Simulation summary

Task: estimate the r2SCAN+rVV10 result for N substituting for O in BaB2PbO6 (R-3) (1 in 24).
Answer: total spin magnetic moment of the cell 1 μ_B and largest on-site spin moment 0.525 μ_B

Task: estimate the HSE06 result for RuNi4Al5 (P4/mmm).
Answer: density of states within about 0.2 eV of the Fermi energy 0.323 states/eV per atom

Task: estimate the SevenNet-l3i5 (machine-learned potential) result for Sr2PbS3 (C2/c).
Answer: Debye temperature from elastic constants 259.9 K

Q: What does r²SCAN give for Na2TiO3(001) surface (C2/c) (5.0-Å-thick slab)?
A: The calculated minimum vertical band gap is 4.023 eV.

Q: What does HSE03 give for neutral Ne at an interstitial site in BaOsTeO6 (P312) (supercell of 27 atoms)?
A: The calculated energy gap between occupied and unoccupied states is 0.988 eV, the total spin magnetic moment of the cell is 6 μ_B and the largest on-site spin moment is 1.577 μ_B.

Q: What does HSEsol give for a neutral Ge antisite on the Cu site (5-fold site) in Ca2Cu3ZnGe4 (P-4m2) (supercell of 30 atoms)?
A: The density of states within about 0.4 eV of the Fermi energy is 0.254 states/eV per atom.

Task: estimate the HLE17 result for BaHOBr(010) surface (Pnma) (8.6-Å-thick slab).
Answer: electron affinity (EA) 2.06 eV

Task: estimate the r2SCAN+rVV10 result for W3SeS (Cmcm).
Answer: volume 17.4 A^3/atom

Task: estimate the PBEsol result for Ta5WC6 (C2/m) (remark: without LO-TO splitting).
Answer: highest Γ-point phonon frequency 701 cm-1

Q: What does HSE06 give for Br substituting for Se in a sheet of SnZnSSe (doped with 11.1% bromine)?
A: The calculated largest spacing between adjacent energy levels near the Fermi level is 1.610 eV and the largest on-site spin moment is 0.091 μ_B.

Q: What does SOGGA give for Bi substituting for Si in high-pressure clinoenstatite (MgSiO3) (C2/c) (1 in 8) (remark: doubtful: it includes the strain energy of another functional's geometry)?
A: The substitution energy is 7.46 eV.

Q: What does PBEsol give for ordered In0.8Ga0.2P0.8As0.2(100) surface (I-4m2) (6.2-Å-thick slab)?
A: The mean nearest-neighbour (NN) spacing is 2.496 angstrom, the film thickness measured between the outermost atomic centers is 4.822 angstrom and the minimum interatomic distance is 2.361 angstrom.

Q: What does r2SCAN+D3(BJ) give for AlSiP3(001) surface (Pnma) (9.1-Å-thick slab)?
A: The electron affinity (EA) is 4.89 eV.

Task: estimate the PBEsol result for Hf substituting for Sc in ScNbAs (P4/nmm) (1/8 substitution).
Answer: substitution energy 0.37 eV

Task: estimate the HSE06 result for a neutral Zn-on-Hg antisite (site 3 of 3) in HgZnS2 (Pm) (24-atom cell, from the pure elements) (remark: doubtful: it includes the strain energy of another functional's geometry).
Answer: energy of formation -1.56 eV

Q: What does r2SCAN+SOC give for a neutral Rh-on-Y antisite in YSc2Rh3 (P4/mmm) (24-atom cell, from the pure elements)?
A: The energy of formation is 1.96 eV.